DFT results

Task: estimate the HSE result for interstitial H near the interface of SiO2 on Si(111) (0.1 Å into the amorphous SiO2 from interface 1, bonded to 2 Si at charge +1, bonded to 1 Si at charge -1) (remark: one site in one model; a metastable level; this method missed its lab check; includes rebonding).
Answer: energy level above the valence band of silicon for a vertical change of charge state from 0 to +1 -0.13 eV, E(q = +1, geometry of q = 0) − E(q = +1, relaxed geometry) 0.84 eV and offset ΔQ of the potential energy minima in the configuration coordinate diagram, +1/0 4.8 amu^½ Å

Q: What does HSE give for W_Si close to the Si$_{4}$O$_{5}$N$_{2}$–Si(001) interface (distance to interface 2 = 1.4 Å, in a-Si$_{4}$O$_{5}$N$_{2}$, nearest neighbors 1 × N, 3 × O) (remark: one site in one model; one charge is only metastable; includes a wider rearrangement of the stack; its rebonding leaves an atom further out short of a bond; this method missed its lab check)?
A: The energy level above the valence band of silicon for a vertical change of charge state from -2 to -1 is 1.05 eV, the E(q = -1, geometry of q = -2) − E(q = -1, relaxed geometry) is 0.50 eV and the offset ΔQ of the potential energy minima in the configuration coordinate diagram, -1/-2 is 1.8 amu^½ Å.

Task: estimate the HSE result for a missing Si atom close to the Si$_{3}$N$_{4}$/Si(111) heterointerface (4.6 Å on the Si side of interface 1, site bonded to 4 Si atoms) (remark: one site in one model; a nearby site is lower; a lower state of another sort isn't counted; this method missed its lab check).
Answer: energy level above the valence band of silicon for a vertical change of charge state from 0 to -1 0.96 eV, E(q = -1, geometry of q = 0) − E(q = -1, relaxed geometry) 0.17 eV, energy level above the valence band of silicon for a vertical change of charge state from -1 to 0 0.64 eV, E(q = 0, geometry of q = -1) − E(q = 0, relaxed geometry) 0.15 eV and offset ΔQ of the potential energy minima in the configuration coordinate diagram, 0/-1 2.1 amu^½ Å

Q: What does HSE give for Hf_Si close to the HfO$_{2}$–Si(001) interface (8.1 Å into the Si from interface 2, the lower (001) face of Si against HfO2, at a site bonded to 4 Si) (remark: one site in one model; one charge is only metastable; includes a wider rearrangement of the stack; its depth differs with its charge; includes rebonding)?
A: The energy level above the valence band of silicon for a vertical change of charge state from +1 to 0 is 0.34 eV, the E(q = 0, geometry of q = +1) − E(q = 0, relaxed geometry) is 0.71 eV and the offset ΔQ of the potential energy minima in the configuration coordinate diagram, +1/0 is 24.2 amu^½ Å.

Task: estimate the HSE result for a Si vacancy near the interface of HfO$_{2}$/SiO$_{2}$ on (001)-oriented Si (in Si, 7.2 Å from interface 1 (upper Si(001) face in contact with SiO$_{2}$), site coordinated by 4 Si) (remark: one site in one model; one charge is only metastable; a nearby site is lower; a lower state of another sort isn't counted; this method missed its lab check).
Answer: energy level above the valence band of silicon for a vertical change of charge state from +2 to +1 0.03 eV, E(q = +1, geometry of q = +2) − E(q = +1, relaxed geometry) 0.15 eV, energy level above the valence band of silicon for a vertical change of charge state from +1 to +2 -0.30 eV, E(q = +2, geometry of q = +1) − E(q = +2, relaxed geometry) 0.18 eV and offset ΔQ of the potential energy minima in the configuration coordinate diagram, +2/+1 2.2 amu^½ Å

Task: estimate the HSE result for an O vacancy near the interface of ZrO2/SiO2 on Si(001) (4.7 Å into the amorphous ZrO2 from interface 3, the second interface of SiO2 with ZrO2, at a site bonded to 3 Zr) (remark: one site in one model; a metastable level; this method missed its lab check).
Answer: energy level above the valence band of silicon for a vertical change of charge state from +1 to 0 1.26 eV, E(q = 0, geometry of q = +1) − E(q = 0, relaxed geometry) 0.74 eV and offset ΔQ of the potential energy minima in the configuration coordinate diagram, +1/0 3.3 amu^½ Å